First-principles data

Within r²SCAN, Co3 Ga1 Mg2 (P63/mmc) is found to have a Co 3d PDOS at EF (states/eV/Co atom) of 0.40, a Ga 4s PDOS at EF (states/eV/Ga atom) of 0.012 and a Ga 4p PDOS at EF (states/eV/Ga atom) of 0.29.

Within r²SCAN, Ir1 Ni1 Zr2 (Pmn21) is found to have a Zr 4d PDOS at EF (states/eV/Zr atom) of 1.05, a Ni 3d PDOS at EF (states/eV/Ni atom) of 0.42 and an Ir 5d PDOS at EF (states/eV/Ir atom) of 0.24.